| compound | symmetry | system | functional | result |
|---|---|---|---|---|
| half-Heusler ZrCoSb | - | (110) slab | learned potential, on a structure that it relaxed and DFT didn't | C adsorption energy from a machine-learned potential (structure relaxed with the same potential) 2.67 eV; E<sub>ads</sub>(CH<sub>3</sub>) from MLIP relaxation -0.47 eV; adsorption energy difference E<sub>ads</sub>(C) − E<sub>ads</sub>(CH<sub>3</sub>) from MLIP relaxations 3.14 eV |
| Pt<sub>6</sub>B<sub>2</sub>Bi | #166 | (0001) slab | learned potential, on a structure that it relaxed and DFT didn't | C adsorption energy from a machine-learned potential (structure relaxed with the same potential) 3.37 eV |
| CdI2-type RhTe<sub>2</sub> | - | (0001) slab | learned potential, on a structure that it relaxed and DFT didn't | C adsorption energy from a machine-learned potential (structure relaxed with the same potential) 4.66 eV; E<sub>ads</sub>(CH<sub>3</sub>) from MLIP relaxation 0.62 eV; adsorption energy difference E<sub>ads</sub>(C) − E<sub>ads</sub>(CH<sub>3</sub>) from MLIP relaxations 4.04 eV |
| Pd<sub>5</sub>SnP | #123 | (112) slab | learned potential, on a structure that it relaxed and DFT didn't | C adsorption energy from a machine-learned potential (structure relaxed with the same potential) 3.41 eV; E<sub>ads</sub>(CH<sub>3</sub>) from MLIP relaxation 0.67 eV; adsorption energy difference E<sub>ads</sub>(C) − E<sub>ads</sub>(CH<sub>3</sub>) from MLIP relaxations 2.74 eV |
| orthorhombic Ni<sub>3</sub>Sb | - | (001) slab | learned potential, on a structure that it relaxed and DFT didn't | C adsorption energy from a machine-learned potential (structure relaxed with the same potential) 2.02 eV; O adsorption energy from a machine-learned potential (structure relaxed with the same potential) 0.60 eV; E<sub>ads</sub>(C) − E<sub>ads</sub>(O) (MLIP relaxation and energies) 1.41 eV |
| FeSi-type PdGa | - | (100) slab | PET-MAD, on a structure that it relaxed and DFT didn't | C adsorption energy from a machine-learned potential (structure relaxed with the same potential) 3.76 eV; E<sub>ads</sub>(CH<sub>3</sub>) from MLIP relaxation 0.64 eV; adsorption energy difference E<sub>ads</sub>(C) − E<sub>ads</sub>(CH<sub>3</sub>) from MLIP relaxations 3.13 eV |
| LaIrZnSn<sub>2</sub> | #129 | (112) slab | learned potential, on a structure that it relaxed and DFT didn't | C adsorption energy from a machine-learned potential (structure relaxed with the same potential) 3.12 eV; E<sub>ads</sub>(CH<sub>3</sub>) from MLIP relaxation 0.41 eV; adsorption energy difference E<sub>ads</sub>(C) − E<sub>ads</sub>(CH<sub>3</sub>) from MLIP relaxations 2.71 eV |
| LaPdBi<sub>2</sub> | #129 | (001) slab | learned potential, on a structure that it relaxed and DFT didn't | C adsorption energy from a machine-learned potential (structure relaxed with the same potential) 3.89 eV; E<sub>ads</sub>(CH<sub>3</sub>) from MLIP relaxation 0.83 eV; adsorption energy difference E<sub>ads</sub>(C) − E<sub>ads</sub>(CH<sub>3</sub>) from MLIP relaxations 3.05 eV |
| Pt<sub>2</sub>PbSn | #187 | (10-10) slab | learned potential, on a structure that it relaxed and DFT didn't | C adsorption energy from a machine-learned potential (structure relaxed with the same potential) 4.01 eV; E<sub>ads</sub>(CH<sub>3</sub>) from MLIP relaxation 0.54 eV; adsorption energy difference E<sub>ads</sub>(C) − E<sub>ads</sub>(CH<sub>3</sub>) from MLIP relaxations 3.48 eV |
| rhombohedral SnCuNi$_{3}$Tb(01$\bar{1}$2) surface | R3m | - | PET-MAD, on a structure that it relaxed and DFT didn't | C adsorption energy from a machine-learned potential (structure relaxed with the same potential) 2.47 eV; O adsorption energy from a machine-learned potential (structure relaxed with the same potential) -0.63 eV; E<sub>ads</sub>(C) − E<sub>ads</sub>(O) (MLIP relaxation and energies) 3.10 eV |
| GdNi2B2C | I4/mmm | (112) surface | learned potential, on a structure that it relaxed and DFT didn't | C adsorption energy from a machine-learned potential (structure relaxed with the same potential) 2.65 eV |
| PrPt6B2 | P6/mmm | (0001) surface | learned potential, on a structure that it relaxed and DFT didn't | C adsorption energy from a machine-learned potential (structure relaxed with the same potential) 3.69 eV; E<sub>ads</sub>(CH<sub>3</sub>) from MLIP relaxation 0.21 eV; adsorption energy difference E<sub>ads</sub>(C) − E<sub>ads</sub>(CH<sub>3</sub>) from MLIP relaxations 3.48 eV |
| Ir2Zn2B | Amm2 | (001) surface | learned potential, on a structure that it relaxed and DFT didn't | C adsorption energy from a machine-learned potential (structure relaxed with the same potential) 2.95 eV; E<sub>ads</sub>(CH<sub>3</sub>) from MLIP relaxation 0.24 eV; adsorption energy difference E<sub>ads</sub>(C) − E<sub>ads</sub>(CH<sub>3</sub>) from MLIP relaxations 2.71 eV |
| VCr<sub>2</sub>C<sub>2</sub> | #63 | (001) slab | learned potential, on a structure that it relaxed and DFT didn't | C adsorption energy from a machine-learned potential (structure relaxed with the same potential) 1.46 eV; O adsorption energy from a machine-learned potential (structure relaxed with the same potential) -1.82 eV; E<sub>ads</sub>(C) − E<sub>ads</sub>(O) (MLIP relaxation and energies) 3.27 eV |
| MoFeP | #62 | (010) slab | learned potential, on a structure that it relaxed and DFT didn't | C adsorption energy from a machine-learned potential (structure relaxed with the same potential) 1.22 eV; O adsorption energy from a machine-learned potential (structure relaxed with the same potential) -1.58 eV; E<sub>ads</sub>(C) − E<sub>ads</sub>(O) (MLIP relaxation and energies) 2.79 eV |